SrTa₂O₆(100) (Pnma)/SrTiO₃(110) (Pm3̄m) was studied in r2SCAN+rVV10, where its work of separation W_sep equals 2.70 J m-2, its closest atomic contact across the interface equals 2.02 Å and its interface dipole potential equals 0.148 eV.
Within r2SCAN+rVV10, Sb(0001) (R3̄m)/Ba₃V₂O₈(0001) (R3̄m) (remark: this method failed a lab check: work of separation) is found to have a work of separation W_sep of 0.233 J m-2.
Within r2SCAN+rVV10, F-43m InSb(111)A on Pnma SnSe(100) is found to have a work of separation W_sep of 0.466 J m-2 and a closest atomic contact across the interface of 3.01 Å.
Within r2SCAN+rVV10, TaRu(111) (P4/mmm)/Ti₃O(0001) (P3̄1c) is found to have a work of separation W_sep of 5.07 J m-2, a closest atomic contact across the interface of 2.42 Å and a ΔΦ (film relative to the substrate) of 0.000672 eV.
Within r2SCAN+rVV10, IrF₃(011̄2) (R3̄c)/SrCO₃(101) (Pnma), coincidence cell 2 is found to have a work of separation W_sep of 1.49 J m-2, a closest atomic contact across the interface of 2.06 Å and an interface dipole potential of 3.22 eV.
Ni(100) (Fm3̄m)/Pd₄Se(100) (P4̄2₁c) was studied in r2SCAN+rVV10, where its work of separation W_sep equals 4.04 J m-2, its closest atomic contact across the interface equals 2.47 Å and its ΔΦ (film relative to the substrate) equals 0.198 eV.
ZrW₂(111) (Fd3̄m)/La(0001) (P6₃/mmc) was studied in r2SCAN+rVV10, where its work of separation W_sep equals 3.56 J m-2, its closest atomic contact across the interface equals 2.72 Å and its ΔΦ (film relative to the substrate) equals 1.51 eV.
Within r2SCAN+rVV10, Rb₂O(111) (Fm3̄m)/InP(110) (F4̄3m) is found to have a work of separation W_sep of 0.300 J m-2, a closest atomic contact across the interface of 3.40 Å and an interface dipole potential of -2.23 eV.
Within r2SCAN+rVV10, P63/mmc Mg(0001) on Pnnm CrB4(001) is found to have a work of separation W_sep of 2.59 J m-2, a closest atomic contact across the interface of 2.35 Å and a ΔΦ (film relative to the substrate) of -0.992 eV.
TmTl(110) (Pm3̄m)/Ca₃PN(110) (Pm3̄m) was studied in r2SCAN+rVV10 (remark: this method failed a lab check: work of separation), where its work of separation W_sep equals 1.28 J m-2.
Within r2SCAN+rVV10, KZnF₃(110) (Pm3̄m)/ScAl₃N₄(010) (Cm) [wurtzite (11-20)] is found to have a work of separation W_sep of 1.78 J m-2, a closest atomic contact across the interface of 1.78 Å and an interface dipole potential of 0.869 eV.
Within r2SCAN+rVV10, Ta₂O₅(110) (C2/c)/Ba₄Sb₂O(001) (I4/mmm) is found to have a work of separation W_sep of 1.23 J m-2, a closest atomic contact across the interface of 2.54 Å and an interface dipole potential of -0.0814 eV.